Calculated properties

cubic TiN (space group Fm-3m, No. 225), in tension along [111], other stresses relaxed by r2SCAN → strain perpendicular to both the pulling direction and [1-10] at 15% axial extension -2.7 %
the first transition state in the aqueous cleavage of the Si-O bond of Si(OH)2F-OSi(OH)3 (a cluster model of SiO2) by OH⁻, 1 further explicit water, etchant at 1 mol/L, associative path; at this point: Si-O forms and H transfer by B3LYP-D4/C-PCM → Si(central)–O(leaving) bond length 1.627 Å, imaginary frequency magnitude 139 cm⁻¹, length of the partially formed Si-O bond 2.208 Å, angle of the bond being formed to the leaving-group bond 87 degrees
bare RuAl(110), surface Al atom (bonded to 6 Ru and 2 Al, and to F of the adsorbate; 0.1 Å above the adsorbate-free surface's top heavy atom; one of 2 alike) beside intact adsorbed WF6, coverage 1.00 per nm² by r²SCAN+rVV10 (remark: partly dissociated, with a bond stretched by over 18%; at best metastable, as a reacted form is lower) → minimum Al–Ru bond length 2.52 Å, longest Al–Ru bond 2.74 Å, shortest Al–Al bond 2.90 Å, maximum bond distance r_max(Al–Al) 3.01 Å, bond length between surface Al and adsorbate F 1.89 Å
the aqueous oxidation of the Si-Ge bond of Si(GeH3)2F-GeH3 (a cluster model of SiGe) by peracetic acid, 3 further explicit waters, etchant at 1 mol/L, multistep oxidation by r²SCAN-D4/SMD//B3LYP-D4 (remark: this method missed its lab check) → Gibbs energy change ΔG for forming the prereaction complex from the separated reactants at 25 °C 23.1 kJ mol⁻¹, Gibbs free energy of the intermediate (adduct) relative to the separated reactants at 25 °C 40.2 kJ mol⁻¹, Gibbs energy of the second transition state relative to the separated reactants (Ge-O forms, Si-Ge breaks, O-O breaks and 2 H transfers, 25 °C) 35.7 kJ/mol, Gibbs energy ΔG of the post-reactive complex relative to the reactants at infinite separation (25 °C) -417.8 kJ mol⁻¹
monoclinic HfO2 (space group P21/c), Al on Hf's site next to interstitial H, charge +1, spin 1/2, about C1 symmetry, nucleus: O with 1 Al at 1.99 Å and 3 Hf at 2.21 to 2.61 Å, 2.47 Å from the atom with the most spin by r²SCAN on HSE06 geometries (remark: a lower, rearranged state exists; in a test radical the isotropic part was over 25% off the all-electron value) → Fermi contact hyperfine coupling a_iso of ¹⁷O -25.8 MHz, axial component of the ¹⁷O hyperfine tensor, (A∥ − A_iso)/2 -21.5 MHz
amorphous InGaZnO4 with a low mass density of 4.75 g cm⁻³, Zn atom (bonded to 4 O at 1.90 to 2.21 Å), defect-free, quenched sample 2 by HSE06 on r²SCAN geometries (remark: such values missed their lab check; a learned potential made the glass) → C_Q (e²qQ/h) of ⁶⁷Zn 37.7 MHz
the third intermediate in the aqueous cleavage of the Si-N bond of Si(OH)3-NHSiF3 (a cluster model of silicon nitride) by HF with H3O⁺, 3 further explicit waters, etchant at 1 mol/L, its parts already together, associative path; at this point: adduct by B3LYP-D4/C-PCM → Si(central)–N(leaving) bond length 2.044 Å, new Si–F bond length 1.622 Å, angle θ between the newly formed bond and the bond to the leaving group (LG) 87 degrees
the gas-phase dissociative ionization e⁻ + Ti(SH) → Ti + SH⁺ + 2 e⁻ by B2GP-PLYP-D3(BJ)//ωB97X-D3(BJ) (remark: not checked against measurements; a ground state's spin is unsure) → E_th (thermochemical, 0 K) 13.33 eV
a-Al2O3 with an OH site density of 7.2 sites/nm², MoCl5 adsorbed on a full inhibitor layer of (dimethylamino)dimethyl(octyl)silane (bound by SiMe2(nOct)(NMe2) + H* → SiC10H23* + C2H7N; 2.7 per nm²), less one molecule per cell,, 1.11 nm² cell, gas at 10 Pa by transition-state theory on r²SCAN+rVV10 (remark: not checked against measurements; energies may be too low, as the slab itself rearranged; it binds more strongly between the inhibitors; one patch of a glass that a learned potential made; rates may be too high at low temperature; the slab has a lower form; with estimated vibrations) → log₁₀ of the equilibrium fractional surface coverage of the undissociated molecule at 400 °C, reactions excluded -7.1
bare Si(100), with buckled dimers (p(2×2)), surface Si atom (bonded to 3 Si, and to N of the adsorbate; 0.4 Å below the adsorbate-free surface's top heavy atom) beside intact adsorbed HNEt2, coverage 0.85 per nm² by r²SCAN ΔSCF on r²SCAN+rVV10 geometries → BE(Si 2p3/2) relative to E_vac of the surface prior to adsorption (single-line experimental calibration) 104.94 eV, binding energy offset of the silicon 2p3/2 photoemission peak from the substrate's own peak 0.70 eV, Si 2p3/2 initial-state shift vs. the substrate line 0.56 eV, core-hole screening contribution to the Si 2p3/2 BE shift relative to the substrate signal 0.14 eV
single Cu adatom on the Ru(0001) surface alloy with 25 at.% Sb in the outermost layer by transition-state theory on r²SCAN+rVV10 with PBEsol's prefactor (remark: not checked against measurements; the slab's magnetism may be an artefact; the added element's arrangement is assumed; the prefactor is assumed, and may be tenfold off) → exchange rate per path with a surface atom at 25 °C 0.0011 s⁻¹, exchange rate per path with a surface atom at 100 °C 1.4 s⁻¹, exchange rate per path with a surface atom at 250 °C 4500 s⁻¹, exchange rate per path with a surface atom at 400 °C 400000 s⁻¹
the aqueous cleavage of the Al-O bond of Al(OH)F(H2O)-OAl(OH)2(H2O) (a cluster model of Al2O3) by acid hydrolysis with H3O⁺, 3 further explicit waters, etchant at 1 mol/L, hydrolysis by ωB97M-V/C-PCM//B3LYP-D4 (remark: this method missed its lab check; includes the metal's uptake of water; the metal may hold too few waters; forms with a further bridge, which can be much lower, were left out) → Gibbs energy change ΔG for forming the prereaction complex from the separated reactants at 25 °C -78.6 kJ mol⁻¹, transition-state Gibbs energy with respect to the separated reactants (Al–O scission, 25 °C) 1.2 kJ mol⁻¹, Gibbs energy ΔG of the post-reactive complex relative to the reactants at infinite separation (25 °C) -16.2 kJ mol⁻¹
gas-phase reaction COF2 → CF2 + O by a collision-limit estimate on CCSD(T)//PBE0-D3(BJ) (remark: not checked against measurements) → log10 k_∞ (s⁻¹), upper bound, 200 °C -54.1, log10 k_∞ (s⁻¹), upper bound, 300 °C -41.6, log10 k_∞ (s⁻¹), upper bound, 400 °C -32.8
removal of one fluorine atom from an isolated HfF(OH)2 molecule to leave Hf(OH)2 by ωB97M-V//ωB97X-D3(BJ) (remark: not checked against measurements) → energy required to break the bond at T = 0 K 6.57 eV
hydroxylated monoclinic ZrO2(-111), with 4.5 bridging OH per nm², carrying the product of Mo(CO)6 → Mo(CO)5* + CO, reaction Mo(CO)5* + H2 → Mo(CO)4(H2)* + CO, 1.33 nm² cell by rev-vdW-DF2//r²SCAN+rVV10 (remark: not checked against measurements; the ligand could probably leave far faster unaided) → E_a from the adsorbed state 1.21 eV, E_TS − E(separated reactants) 1.05 eV
NH3 adsorbed on hydroxylated tetragonal SrTiO3(001), SrO-ended, with 3.3 OH that bridge two Sr and 3.3 lattice OH per nm², coverage 0.83 per nm², intact by r²SCAN+rVV10 (remark: the real surface's reconstruction is left out; the surface is metastable, as it has a lower form) → d_min(N_ads-Sr_surf) 2.75 Å, shortest H···O hydrogen-bond distance (adsorbate N-H donor) 2.08 Å, largest change in d(N–H) from the free to the adsorbed molecule 0.015 Å
interstitial H atom near the interface of a GeO2 layer on Ge(001), 2.4 Å into the amorphous GeO2 from interface 1, bonded to 1 O at charge +1, bonded to 1 O at charge -1 by HSE06 (remark: one site in one model; its depth differs with its charge) → net spin polarization N↑ − N↓ in charge state +1 0.00 μ_B, length of the shortest bond formed by the H atom, with O, charge state +1 1.006 Å, intrinsic atomic orbital charge, H atom, q = +1 0.40 e
reaction Ir(PF3)2* → Ir(PF3)* + PF3* on Si-terminated IrSi(011) (axes b < a < c) by r²SCAN+rVV10//rev-vdW-DF2 (remark: the same calculation in rev-vdW-DF2 missed its lab check) → energy barrier for the surface reaction from the adsorbed initial state 1.41 eV
[Zr(OH)4(H2O)2](aq) + C2H5NO2 ⇌ [Zr(C2H4NO2)(OH)3(H2O)](aq) + 2 H2O, ligand, in any protonation state: glycinate by ωB97M-V/SMD//B3LYP-D4 with 12 explicit outer waters plus a DLPNO-CCSD(T) correction found without them (remark: not checked against measurements, and ωB97M-V/SMD's mean absolute error on binding constants is 1.8 log units) → base-10 logarithm of the equilibrium constant at 25 °C 1.9
beta-Si3N4 (space group P6_3/m, No. 176), Mg incorporated on the Si sublattice (Mg_Si), charge -2, no free-carrier scattering, 1e20 defects/cm³ by HSE06 (partly with r²SCAN force constants) + T-matrix and Boltzmann transport (remark: the same calculation in r2SCAN missed its lab check on dopants that give free carriers; the defect's scattering is probably a little low; this method makes the pure crystal's conductivity far too high) → in-plane (⊥ c) lattice thermal conductivity at 300 K 83.2 W m⁻¹ K⁻¹, c-axis lattice thermal conductivity κ_L at 300 K 153 W m⁻¹ K⁻¹
cubic W (space group Im-3m, No. 229), Rh_W at the unstable stacking fault along the 1/2[11-1] slip path on (112) by r2SCAN (remark: not checked against measurements) → segregation energy at the site closest to the fault plane (negative = bound) -1.286 eV
the gas-phase reaction Ti(N(CH3)2)2Cl2 → TiH(N(CH3)2)Cl2 + CH3NCH2 by rev-vdW-DF2//PBE0-D3(BJ) (remark: not checked against measurements) → reaction enthalpy Δ_rH at T = 298 K 217.1 kJ mol⁻¹
Cu2O(100) slab with 5.6 bridge-bonded OH per nm² (native Cu oxide model), reaction O-H* + HfCl4 → O-HfCl3* + HCl at a full inhibitor layer of 3-hexyne (bound by hexyne + H* → C6H11*; 2.8 per nm²), less one molecule per cell,, 1.43 nm² cell by optB88-vdW//r²SCAN+rVV10 (remark: not checked against measurements; an unconfirmed saddle; other bonds change too) → E_TS − E(separated reactants) -1.04 eV, E_a from the adsorbed state 0.17 eV, ΔE_TS = E_TS(with inhibitor) − E_TS(without inhibitor), best site on each surface -0.36 eV
gaseous CuCp(N2), name: (cyclopentadienyl)(dinitrogen)copper by ωB97X-D3(BJ) → Hirshfeld charge on Cu 0.39 e, Hirshfeld charge of the cyclopentadienyl ligand -0.39 e, Hirshfeld charge on the dinitrogen ligand 0.00 e
the gas-phase reaction Y(NHMe)3 → Y(NHMe)2 + NHMe by a collision-limit estimate on ωB97M(2)//PBE0-D3(BJ) (remark: not checked against measurements) → log10 k_∞ (s⁻¹), upper bound, 200 °C -21.2, log10 k_∞ (s⁻¹), upper bound, 300 °C -14.2, log10 k_∞ (s⁻¹), upper bound, 400 °C -9.3
a-In–Ga–Zn–O with cation ratio In:Ga:Zn = 1:3:2, O atom (bonded to 1 Ga and 3 Zn; to 1 In, 1 Ga and 2 Zn without the defect; 2.20 Å from the defect) at an O vacancy (charge +2; the missing O was bonded to 1 In, 1 Ga and 1 Zn; nearest metals Zn at 1.7 Å, Ga at 2.0 Å, In at 2.3 Å, Ga at 2.6 Å and Ga at 2.8 Å) by LAK on r²SCAN geometries (remark: such values missed their lab check; a learned potential made the glass) → ¹⁷O quadrupole coupling C_Q (eQV_zz/h) 2.78 MHz
clean NiSi(010) slab (Miller indices referred to the Pnma cell with b shortest), surface Si atom (bonded to 4 Ni and Si, and to O of the adsorbate; 0.1 Å above the adsorbate-free surface's top heavy atom; one of 2 alike) beside reacted CF3COOH (split into OH (on Si) and C2F3O (on Ni and Si)), coverage 0.89 per nm² by r²SCAN on r²SCAN+rVV10 geometries (remark: the thin slab distorts; the surface is metastable, as it has a lower form; other products may be lower) → atoms-in-molecules (AIM) charge on Si in the ground state 1.24 e, Bader charge of Si with the core hole (hole charge included) 0.55 e
antipolar o-Hf0.5Zr0.5O2 (100) film (Pbca, freestanding, 2 cation layers thick), indexed on a 10.0 × 5.2 × 5.1 Å cell, Hf and Zr in alternate planes, bare by r²SCAN+rVV10 (remark: not checked against measurements) → layer-averaged bond length for cation layer 1 (layer 1 outermost, both faces averaged) 2.068 Å
O vacancy with two H inside, in amorphous InGaZnO (cation ratio In:Ga:Zn = 1:4:1), mean over sites by HSE06 (relaxed in HSE06) + transition-state theory with r²SCAN prefactors (remark: a learned potential made the glass; not checked against measurements) → log10 of the hop rate (s⁻¹) for the lowest-barrier H jump between metal atoms, charge state 0, 100 °C 0.9, log10 of the hop rate (s⁻¹) for the lowest-barrier H jump between metal atoms, charge state 0, 250 °C 4.4, log10 of the hop rate (s⁻¹) for the lowest-barrier H jump between metal atoms, charge state 0, 400 °C 6.3
extra Mg atom in PSG with P:Si = 1:8, charge +1, Fermi level at mid-gap, mean over cells' lowest sites by r²SCAN+rVV10 on r²SCAN geometries (remark: not checked against measurements; the glass is a bond-switching model; an electronic state is unsure) → formation energy with μ_Mg = E(bulk Mg) -0.46 eV, formation energy with μ_Mg set to the energy of an isolated Mg atom -2.27 eV
Cu adsorbed on free-standing monolayer 1T-SnS2 by dielectric-dependent range-separated hybrid r²SCAN (remark: the defect holds the carrier little better than the perfect sheet does; such values missed their lab check) → charge-state transition level (2+/+) referenced to the VBM -0.05 eV, charge-state transition level (2+/+) under the CBM 3.63 eV, charge-state transition energy E(+2/+1) on the absolute vacuum scale -8.07 eV
In-doped wurtzite Zn0.67Mg0.33O with In on 8.33% of cation sites and charge-compensating vacancies on 4.17% of cation sites, stress-free, one quasi-random Zn26Mg16In4O48 cell by r²SCAN+rVV10 → V per cation 23.66 Å3, unit-cell c/a ratio 1.481, mean u parameter 0.4153